| Crystal | Symmetry | Theory | Result |
|---|---|---|---|
| WPd6Pt | Amm2 | r2SCAN meta-GGA | unscreened Drude plasma energy 3.09 eV; smallest principal Drude plasma energy ħω_p 2.46 eV; lowest plasmon energy 23.84 eV; plasmonic figure of merit −ε′/ε″ at 633 nm 0.13; α_s (opaque sample) 32 %; visible light transmittance of a 10 nm film 14 % |
| Bi(TeO3)F | P21/m | r2SCAN meta-GGA | electron effective mass m* 1.20 m_0 |
| ScIn2VO6 | R3 | r2SCAN+U | ab-plane hole mass 6.7 m_0; c-axis hole effective mass 9.4 m_0 |
| LaY5As6 | C2/m | r2SCAN+rVV10 | stiffness coefficient c46 19.2 GPa |
| PdPuO4 | P21/c | r2SCAN meta-GGA | absolute value of the spin moment μ_S at the Pd site (SOC included) 0.43 μB; absolute value of the spin moment μ_S at the Pu site (SOC included) 2.63 μB |
| Ag3SiSe4 | I-42m | r2SCAN+rVV10 | density of states at the Fermi level 0.96 per eV per atom |
| Fe3PtAl4 | Pmmm | r2SCAN meta-GGA | V/N 13.1 Å^3/atom |
| LaCoAl5 | P4/mmm | r2SCAN meta-GGA | mean imaginary dielectric constant ε₂ due to interband transitions at wavelengths of 800 to 2500 nm 23 |